{"compound": "F in-diffusion saddle point for the mixed Al–Ru termination of RuAl(110)", "system": "weakest-bound atom of a 5.3 atoms/nm² F adlayer (4 per supercell), between its preferred adsorption site and its preferred subsurface site in the top 2.15 Å, others still adsorbed", "method": "rev-vdW-DF2", "ν⊥(F) (lower of two modes perpendicular to the path, fixed host) [cm-1]": 321, "upper transverse-mode frequency of fluorine in the rigid-lattice approximation [cm-1]": 386}
{"compound": "transition state for diffusion of F into the Si/Ti-terminated C54-TiSi2(131) surface", "system": "axes a < b < c, the most weakly bound atom of an adsorbed layer of 5.4 F atoms/nm² (4 per cell), with the others left on the surface, between its most stable site on the surface and that up to 2.15 Å deep", "method": "rev-vdW-DF2", "remark": "the saddle leads to a state with a displaced host atom", "ν⊥(F) (lower of two modes perpendicular to the path, fixed host) [cm-1]": 255, "upper transverse-mode frequency of fluorine in the rigid-lattice approximation [cm-1]": 431}
{"compound": "excess fluorine atom in a-Ta₅₀Si₂₀N₃₀", "system": "one structural model, energetically preferred site, distances to Ta: 2.14, 2.17, 2.20 Å", "method": "r²SCAN", "remark": "a most stable site has a host atom moved to another place, and a lower one may have been missed; a learned potential made the glass", "vibration frequency of the softest of the three fluorine modes in a static host [cm-1]": 178, "F vibrational frequency (host atoms fixed, middle of three modes) [cm-1]": 353, "wavenumber of the highest of three localised fluorine modes in a rigid host [cm-1]": 485}
{"compound": "transition state for diffusion of F into the Al-terminated γ-TiAl(110) surface", "system": "indices of the four-atom cell, the most weakly bound atom of an adsorbed layer of 10.2 F atoms/nm² (7 per cell), with the others left on the surface, between its most stable site up to 2.15 Å deep and that 2.15 to 5 Å deep", "method": "rev-vdW-DF2", "remark": "a whole plane shifted sideways, so it may depend on the slab's size", "ν⊥(F) (lower of two modes perpendicular to the path, fixed host) [cm-1]": 202, "upper transverse-mode frequency of fluorine in the rigid-lattice approximation [cm-1]": 480}